We ran ωB97M-V/SMD//B3LYP-D4 with no outer waters on aqueous [Cd(C6H4O2)2(H2O)2]²⁻ (distorted trigonal bipyramidal, singlet, ligand bound by 3 phenolic O; ligand, in any protonation state: catecholate) and found that its IAO partial charge of Cd is 1.54 e, its mean intrinsic atomic orbital charge per catecholate ligand is -1.68 e, its average H2O ligand charge (IAO) is -0.09 e and its IAO partial charge of the most positively charged hydrogen atom is 0.407 e.